BaGdCuTe$_2$Se [#63] / r2SCAN+rVV10 / nearest neighbours (Cu–Se) 2.55 Å / nearest neighbours (Cu–Te) 2.62 Å / nearest neighbours (Gd–Se) 2.87 Å / nearest neighbours (Ba–Se) 3.29 Å
Zr$_8$Al$_2$C$_3$N$_3$ [#164] / DFT (r2SCAN) / nearest neighbours (Zr–C) 2.24 Å / nearest neighbours (Zr–N) 2.28 Å / nearest neighbours (Zr–Al) 3.00 Å
C$_{10}$H$_9$N$_3$O$_2$S$_2$ [#2] / r2SCAN+rVV10 / nearest neighbours (H–O) 1.00 Å / nearest neighbours (H–N) 1.04 Å / nearest neighbours (C–H) 1.08 Å / nearest neighbours (C–N) 1.30 Å / nearest neighbours (C–O) 1.34 Å / nearest neighbours (C–C) 1.38 Å
hexagonal BaRh4Sn2Sr [P-6m2] / DFT (r2SCAN) / nearest neighbours (Rh–Sn) 2.66 Å / nearest neighbours (Sr–Rh) 3.03 Å / nearest neighbours (Ba–Rh) 3.20 Å
Rb2Na2BaBi2 [R-3m] / r2SCAN+rVV10 / nearest neighbours (Na–Bi) 3.24 Å / nearest neighbours (Na–Ba) 3.63 Å / nearest neighbours (Rb–Rb) 3.79 Å
CrRu3Al2 [Cmmm] / DFT (r2SCAN) / nearest neighbours (Cr–Ru) 2.55 Å / nearest neighbours (Ru–Al) 2.57 Å
nickel diselenide [#12] / DFT (r2SCAN) / nearest neighbours (Ni–Se) 2.39 Å / nearest neighbours (Se–Se) 2.45 Å
KPuBr6 [R-3] / r2SCAN+rVV10 / nearest neighbours (Pu–Br) 2.68 Å / nearest neighbours (K–Br) 3.28 Å
Zr$_3$Pd$_2$ [#127] / DFT (r2SCAN) / nearest neighbours (Zr–Pd) 2.77 Å
Eu$_3$Ga$_4$Ge$_6$ [#12] / DFT (r2SCAN) / nearest neighbours (Ge–Ge) 2.49 Å / nearest neighbours (Ga–Ge) 2.51 Å / nearest neighbours (Eu–Ge) 2.99 Å / nearest neighbours (Eu–Ga) 3.05 Å
C$_{32}$H$_{30}$Mn$_2$N$_2$O$_{10}$ [#2] / r2SCAN+rVV10 / nearest neighbours (H–O) 0.98 Å / nearest neighbours (H–C) 1.08 Å / nearest neighbours (C–O) 1.25 Å / nearest neighbours (N–C) 1.34 Å / nearest neighbours (C–C) 1.35 Å / nearest neighbours (Mn–O) 2.11 Å
LaY$_2$Mg [#71] / DFT (r2SCAN) / nearest neighbours (Y–Mg) 3.25 Å / nearest neighbours (La–Mg) 3.46 Å
Cs2PaNpSe4 [P2/m] / r2SCAN+rVV10 / nearest neighbours (Pa–Se) 2.91 Å / nearest neighbours (Np–Se) 2.96 Å / nearest neighbours (Cs–Se) 3.55 Å
YPdPtSn [#216] / DFT (r2SCAN) / nearest neighbours (Pd–Sn) 2.93 Å / nearest neighbours (Y–Pd) 2.93 Å / nearest neighbours (Y–Pt) 2.93 Å
VMnIr$_2$ [#123] / DFT (r2SCAN) / nearest neighbours (Mn–Ir) 2.65 Å / nearest neighbours (V–Ir) 2.65 Å
NbPd2Au [Pmmn] / DFT (r2SCAN) / nearest neighbours (Pd–Au) 2.78 Å / nearest neighbours (Pd–Pd) 2.78 Å / nearest neighbours (Nb–Au) 2.79 Å